DFT results

We ran r2SCAN+rVV10 on monoclinic RbNiPaTe<sub>3</sub> in #11 and found that its formation energy is -0.90 eV/atom.
When CdNbO3F in P21/m is calculated with DFT-r2SCAN, the formation energy is -2.56 eV/atom.
We ran r2SCAN+rVV10 on triclinic InCSO<sub>3</sub>F<sub>3</sub> in #2 and found that its formation energy is -1.47 eV/atom.
When Rb2TaBr5Cl in I4mm is calculated with r2SCAN+rVV10, the formation energy is -1.59 eV/atom.